First-principles data

With HSE06 on r²SCAN geometries, we obtain for a Zn atom (bonded to 4 O; 3.76 Å from the defect) at an O vacancy (charge 0; the missing O was bonded to 1 In and 3 Zn; nearest metals Zn at 1.5 Å, Zn at 1.5 Å, In at 2.1 Å, Zn at 2.5 Å and Zn at 3.0 Å) in amorphous In-Zn oxide (In:Zn = 1:3) (remark: such values missed their lab check; a learned potential made the glass; it may ionize in a larger cell) a C_Q(⁶⁷Zn) of 17.8 MHz. Calculations on a Zn atom (bonded to 5 O; 2.42 Å from the defect) at an O vacancy holding two H (charge +2; as one H on metal and a hydroxyl; the missing O was bonded to 2 In and 1 Zn; nearest metals Zn at 1.9 Å, In at 2.0 Å, In at 2.0 Å, In at 3.2 Å and Zn at 3.9 Å) in indium zinc oxide (amorphous, 1 In per 2 Zn) with HSE06 on r²SCAN geometries (remark: such values missed their lab check; a learned potential made the glass) yield a C_Q(⁶⁷Zn) of -15.4 MHz. With LAK on r²SCAN geometries, we obtain for a Zn atom (bonded to 3 O; to 4 O without the defect; 2.53 Å from the defect) at an O vacancy with one H 2.8 Å away (charge -1; as H on metal; the missing O was bonded to 2 Ga and 2 Zn; the metals nearest to the vacant site are Ga at 1.5 Å, Ga at 1.6 Å, Zn at 2.5 Å, Zn at 2.8 Å and Ga at 3.6 Å) in amorphous InGaZnO4 of low density (5.24 g/cm³) (remark: such values missed their lab check; a learned potential made the glass; metals trap two of the electrons, and in HSE06 such forms are almost never as stable as charge +1) a C_Q(⁶⁷Zn) of 53.8 MHz. With HSE06 on r²SCAN geometries, we obtain for a Zn atom (bonded to 4 O; 3.87 Å from the defect) at an O vacancy holding two H (charge 0; as two H on metals; the missing O was bonded to 2 In and 2 Zn; nearest metals In at 2.0 Å, Zn at 2.1 Å, Zn at 2.2 Å, In at 2.9 Å and Ga at 3.1 Å) in amorphous 1:1:4 indium-gallium-zinc oxide (remark: such values missed their lab check; a learned potential made the glass) a C_Q(⁶⁷Zn) of 31.0 MHz. Calculations on a Zn atom (bonded to 4 O at 1.94 to 2.10 Å) in amorphous 1:3:2 indium-gallium-zinc oxide (defect-free, melt-quenched sample 6) with r²SCAN with semicore states (remark: such values missed their lab check; a learned potential made the glass) yield a C_Q(⁶⁷Zn) of 37.5 MHz. Calculations on a Zn atom (bonded to 4 O and 1 H; to 5 O without the defect; 2.20 Å from the defect) at an O vacancy with one H 2.9 Å away (charge -1; as H on metal; the missing O was bonded to 3 Ga; the metals nearest to the vacant site are Ga at 1.5 Å, Ga at 1.6 Å, Ga at 2.1 Å, Ga at 3.1 Å and Ga at 3.5 Å) in gallium zinc oxide (amorphous, 5 Ga per 1 Zn) with HSE06 on r²SCAN geometries (remark: such values missed their lab check; a learned potential made the glass; metals trap two of the electrons) yield a C_Q(⁶⁷Zn) of -28.6 MHz. Calculations on a Zn atom (with a share of the trapped electrons; neighbours O at 1.98, 1.99 and 2.14 Å; nearest metal Ga at 2.44 Å; 3.31 Å from the defect) at interstitial H (charge -1; as a hydroxyl; nearest metals Ga at 2.4 Å, Zn at 2.7 Å, Ga at 2.7 Å, Ga at 3.0 Å and Zn at 3.1 Å) in gallium zinc oxide (amorphous, 2 Ga per 1 Zn) with HSE06 on r²SCAN geometries (remark: such values missed their lab check; a learned potential made the glass; metals trap two of the electrons) yield a C_Q(⁶⁷Zn) of 20.4 MHz and an asymmetry ηQ of the quadrupole coupling tensor of 0.34. With r²SCAN with semicore states, we obtain for a Zn atom (bonded to 4 O at 1.94 to 2.04 Å) in amorphous In-Ga-Zn oxide (In:Ga:Zn = 1:3:6) (defect-free, quenched sample 7) (remark: such values missed their lab check; a learned potential made the glass) a C_Q(⁶⁷Zn) of 22.4 MHz. Calculations on a Zn atom (bonded to 4 O; 3.80 Å from the defect) at an O vacancy holding two H (charge 0; as two H on metals; the missing O was bonded to 1 Ga and 2 Zn; nearest metals Ga at 1.8 Å, Zn at 2.0 Å, Zn at 2.1 Å, Zn at 2.8 Å and Zn at 3.7 Å) in gallium zinc oxide (amorphous, 1 Ga per 1 Zn) with r²SCAN (remark: such values missed their lab check; a learned potential made the glass) yield a C_Q(⁶⁷Zn) of -30.8 MHz and an asymmetry ηQ of the quadrupole coupling tensor of 0.39. Calculations on a Zn atom (bonded to 4 O; 3.25 Å from the defect) at an O vacancy with one H 3.3 Å away (charge -1; as H on metal; the missing O was bonded to 2 Ga and 1 Zn; the metals nearest to the vacant site are Ga at 1.6 Å, In at 2.0 Å, Ga at 2.2 Å, Zn at 3.3 Å and In at 3.7 Å) in amorphous 10:1:1 indium-gallium-zinc oxide with r²SCAN (remark: such values missed their lab check; a learned potential made the glass; it may ionize in a larger cell; metals trap two of the electrons, and in HSE06 such forms are almost never as stable as charge +1; includes a lasting rearrangement of the glass) yield a C_Q(⁶⁷Zn) of -15.4 MHz and an asymmetry ηQ of the quadrupole coupling tensor of 0.49. With r²SCAN, we obtain for a Zn atom (bonded to 3 O; to 4 O without the defect; 1.95 Å from the defect) at an O vacancy (charge 0; the missing O was bonded to 1 In and 3 Zn; nearest metals In at 1.8 Å, Zn at 1.9 Å, Zn at 2.1 Å, Zn at 2.7 Å and Zn at 3.7 Å) in amorphous In-Ga-Zn oxide (In:Ga:Zn = 5:1:6) (remark: such values missed their lab check; a learned potential made the glass) a C_Q(⁶⁷Zn) of 24.1 MHz and an asymmetry ηQ of the quadrupole coupling tensor of 0.07. Calculations on a Zn atom (bonded to 4 O; 3.97 Å from the defect) at interstitial H (charge -1; as H on metal; nearest metals Zn at 1.7 Å, Zn at 1.9 Å, In at 2.3 Å, Ga at 2.4 Å and Zn at 3.1 Å) in amorphous 5:1:3 indium-gallium-zinc oxide with LAK on r²SCAN geometries (remark: such values missed their lab check; a learned potential made the glass; usually not the lowest form at this charge) yield a C_Q(⁶⁷Zn) of 30.0 MHz.